Computed values

compound	symmetry	system	theory	surface energy [J m-2]
(100)-oriented CuZnAl4 surface	I422, No. 97	9.3 Å thick film	PET-MAD-S 1.6 (machine-learned potential)	1.19